First-principles data

formula	space group	case	functional	remark	ΔHf [eV per atom]
Li2HgSiSSe3	P1	P1 order with 50% unlike pairs	r²SCAN	-	-0.88
orthorhombic Hf8Co3Cu	C222, #21	-	r2SCAN-L	doubtful: it includes the strain energy of another functional's geometry	-0.21
orthorhombic Mn15Co	Cmmm, #65	-	SevenNet-0 (machine-learned potential)	doubtful	-0.01
Ti4CoRh	P4/mmm	-	revTPSS	doubtful: it includes the strain energy of another functional's geometry	-0.45
monoclinic BiTaO4	P2/c, #13	-	SevenNet-l3i5+D3(BJ) (machine-learned potential)	-	-2.27
rhombohedral V2WRe2	R-3m, #166	-	PET-OMat-S (machine-learned potential)	-	-0.23
tetragonal ZrMoN2	P4/mmm, #123	-	optB88-vdW	-	-1.34
HfGeO4	I41/a	-	LDA	doubtful: it includes the strain energy of another functional's geometry	-3.01